DFT results

We ran HSE06 on Ti2Sn2Te3SSe4 (space group P1) (+3.6% shear strain between [010] and [001]) and found that its calculated smallest valence-to-conduction band gap at the same k-point is 1.076 eV, its energy relative to the unstrained structure is 1.280 meV atom⁻¹ and its shear component of the stress tensor is 0.337 GPa.

We ran WC on MgLa$_{2}$HfO$_{6}$ (space group R$\bar{3}$, rhombohedral) and found that its harmonic mean of the directional hole effective masses is 1.056 m0.

We ran LDA on MgZn$_{3}$S$_{4}$ (space group P$\bar{4}$3m, cubic) and found that its wavenumber of the lowest-lying optical phonon at the Brillouin zone centre (negative if imaginary) is 90.11 cm^-1, its ε$_{∞}$ (isotropic average) is 5.640, its zero-frequency electronic refractive index (directional average) is 2.375 and its birefringence Δn (n$_{e}$ − n$_{o}$) is 0.000.

We ran LDA on Mn$_{7}$Pd (space group Im$\bar{3}$m, cubic) and found that its density of states within about 0.2 eV of the Fermi energy is 1.760 states/eV per atom, its spin polarization P close to the Fermi level is -43.12 % and its largest on-site spin moment is 3.475 μB.

When InAlP$_{2}$ (space group P$\bar{4}$m2, tetragonal) (at 1.5 GPa) is calculated with r2SCAN, the wavenumber of the lowest-lying optical phonon at the Brillouin zone centre (negative if imaginary) is 62.29 cm^-1.

We ran PBEsol on Au3Pd (space group Fmmm) and found that its density of states within about 0.4 eV of the Fermi energy is 0.338 states/eV per atom and its highest phonon frequency at q = 0 for the cell used in the calculation is 177.6 cm^-1.

We ran PET-OMat-S (machine-learned potential) on InB$_{4}$P$_{2}$Sb$_{3}$ (space group R3m, rhombohedral) (at 4 GPa) and found that its mean atomic volume is 17.6 Å^3/atom.

We ran HSE12s on Hf$_{2}$ZrN (space group C2, monoclinic) and found that its calculated band gap is 0.00 eV.

We ran r2SCAN on V$_{5}$Pd (space group Cmmm, orthorhombic) and found that its mean atomic volume is 13.4 Å^3/atom.

When perovskite Ti$_{3}$AlC (+0.75% uniaxial strain along [110]) is calculated with PBEsol (remark: without LO-TO splitting), the maximum zone-center phonon frequency (no LO-TO splitting) is 711 cm^-1.

We ran PBEsol on RbLiS (space group P4/nmm, tetragonal) and found that its average electron effective mass is 0.31 m0.

We ran rVV10 on Co$_{2}$CrTe$_{4}$ (space group P$\bar{4}$2m, tetragonal) (remark: not the ground state) and found that its C$_{13}$ is 21.38 GPa, its C$_{33}$ is 35.43 GPa, its C$_{44}$ is 7.87 GPa, its largest on-site spin moment is 0.881 μB and its VRH Poisson's ratio is 0.338.